## CdHg2Zn2Se5 (space group R3m), +3.6% biaxial strain in the (0001) plane
DFT (r2SCAN) results
V/N: 27.7 Å3/atom

## RuCoAl (space group Cmcm), +1.6% biaxial strain in the (001) plane
rMGGAC results
magnetic moment: 0.95 μB/atom

## antiperovskite Ca₃SnO
hybrid DFT (HSE06) results
remark: without LO-TO splitting
highest optical phonon frequency at Γ: 291 cm^-1

## Ti₆RhTe₂ (space group P6̄2m, no. 189)
DFT-PBEsol results
lowest zone-centre optic mode frequency (negative when imaginary): 104.2 cm^-1
ρ_ph(300 K) in the ab plane: 203.7 micro-ohm cm
phonon-limited resistivity along the c axis at 300 K: 35.93 micro-ohm cm
λ: 0.552
conduction-electron mean free path at 300 K: 2.244 nm

## Zn₃S₂Te (space group I4̄m2, no. 119)
r2SCAN-L results
calculated minimum direct band gap: 1.473 eV

## ordered Ta₀.₅Nb₀.₅Mo₂ (space group P3̄m1, no. 164)
hybrid DFT (HSE06) results
V/N: 16.1 Å3/atom

## CuScS₂ (space group I4̄2d, no. 122)
DFT (r2SCAN) results
lattice constant a: 5.428 angstrom
c-axis lattice parameter: 11.33 angstrom
mass density: 3.434 g/cm^3
mean nearest-neighbor separation: 2.354 angstrom
shortest Cu nearest-neighbour distance: 2.322 angstrom
longest Cu–X distance (X = first-shell neighbor): 2.322 angstrom

## Mg₂Co₃Ga (space group R3̄m, no. 166), +2% (0001) biaxial strain
hybrid DFT (HSE06) results
density of electronic states g(E) within roughly 0.2 eV on either side of the Fermi level: 0.191 states/eV per atom
spin polarization around the Fermi energy: 30.62 %
maximum atom-resolved spin moment: 2.031 μB

## As2SSe2 (space group R-3m)
M06-SX results
calculated bandgap energy: 1.14 eV
expt.: As2SSe2 (amorphous): optical gap 1.94 eV

## Cu2PS4 (space group I-42m)
DFT (r2SCAN) results
calculated bandgap energy: 0.00 eV

## Ta2NbAsB2 (space group Amm2)
r2SCAN+D3(BJ) results
E_form: -0.08 eV/atom

## Ba₂LaNbO₆ (space group R3̄, no. 148), +0.8% (0001) biaxial strain
DFT (r2SCAN) results
calculated minimum direct band gap: 3.709 eV

## ZrGa₂Ge (space group I4/mmm, no. 139)
r2SCAN+rVV10 results
V/N: 17.1 Å3/atom

## A15 V3Pt (space group Pm-3n), -1.5% uniaxial strain along [110]
CHGNet 0.3.0 (machine-learned potential) results
remark: without LO-TO splitting
highest optical phonon frequency at Γ: 187 cm^-1

## CuAg2C3N3S3 (space group Cm), +1.2% biaxial strain in the (001) plane
DFT (LDA) results
V/N: 19.3 Å3/atom

## Na₂HgBr₂I₂ (space group P1, no. 1)
DFT-PBEsol results
m_e*: 0.44 m0